DFT results

## α-cristobalite SiO2(101) terminated by 4.9 non-geminal single silanol groups per nm², reaction O-SiH3* + NH3 → O-SiH2(NH2)* + H2 (co-reactant's ligand exchange; following O-H* + SiH3(NiPr2) → O-SiH3* + HNiPr2; the grafted Si is bonded to one O of the surface), 1.63 nm² cell
r2SCAN+rVV10 results
transition-state Bader charge of the reacting O atom: -1.50 e
transition-state Bader charge of the reacting Si atom: 3.02 e
transition-state Bader charge of the reacting N atom: -1.42 e